Computed values

Compound & Symmetry & Functional & Relative energy of the rock-salt structure [meV per atom] \\
\hline
hexagonal LiI & P63mc & r2SCAN+rVV10 & -1 \\